Computed values

Crystal; System; Method; θ_max(Cl–Ti–Si) [degrees]
gaseous Ti(SiMe3)Cl3⁻; doublet, anion of: trichloro(trimethylsilyl)titanium; ωB97X-D3(BJ); 104
gaseous Ti(SiCl3)Cl3⁻; doublet, anion of: trichloro(trichlorosilyl)titanium; ωB97X-D3(BJ); 105